1. amorphous InGaZnO4 of low density (4.75 g/cm³), Ga atom (bonded to 4 O; 3.23 Å from the defect) at an O vacancy holding two H (charge 0; as two H on metals; the missing O was bonded to 2 In, 1 Ga and 1 Zn; nearest metals In at 2.0 Å, Ga at 2.3 Å, In at 2.5 Å, Zn at 2.5 Å and Zn at 3.4 Å): DFT-r2SCAN (remark: not checked against measurements; a learned potential made the glass; with the core hole its sign may differ) initial-state Ga 1s binding-energy shift (relative to its element's mean in the defect-free film) -0.27 eV, initial-state Ga 1s binding-energy shift (relative to the same atom without the defect) 0.17 eV